DFT results

monoclinic Sr3LaP3 in Cc, No. 9, temperature: 300, doping: 20; r²SCAN's bands with HSE06's correction to the gap (with spin-orbit coupling); theoretical signed energy gap Eg including SOC (negative for overlapping bands) 1.75 eV
orthorhombic SrCaSi in Pnma, No. 62, temperature: 300, doping: 20; r²SCAN's bands with HSE06's correction to the gap (with spin-orbit coupling); theoretical signed energy gap Eg including SOC (negative for overlapping bands) 0.85 eV
K2AuAlAs2 in P42/m, temperature: 300, doping: 20; r²SCAN's bands with HSE06's correction to the gap (with spin-orbit coupling); theoretical signed energy gap Eg including SOC (negative for overlapping bands) 2.00 eV
tetragonal RbCd4As3 in P4/mmm, No. 123, temperature: 300, doping: 20; r²SCAN's bands with HSE06's correction to the gap (with spin-orbit coupling); theoretical signed energy gap Eg including SOC (negative for overlapping bands) 0.57 eV
orthorhombic BaAg4TeSe2 in Cmcm, No. 63, temperature: 300, doping: 20; r2SCAN meta-GGA; theoretical signed energy gap Eg including SOC (negative for overlapping bands) 0.24 eV
cubic Na2TlBi in Fm-3m, No. 225, temperature: 300, doping: 20; r2SCAN meta-GGA; theoretical signed energy gap Eg including SOC (negative for overlapping bands) -0.14 eV
orthorhombic SrCaGe in Pnma, No. 62, temperature: 900, doping: 20; r²SCAN's bands with HSE06's correction to the gap (with spin-orbit coupling); theoretical signed energy gap Eg including SOC (negative for overlapping bands) 0.85 eV
tetragonal CsSn in P42/nmc, No. 137, temperature: 300, doping: 20; r²SCAN's bands with HSE06's correction to the gap (with spin-orbit coupling); theoretical signed energy gap Eg including SOC (negative for overlapping bands) 1.56 eV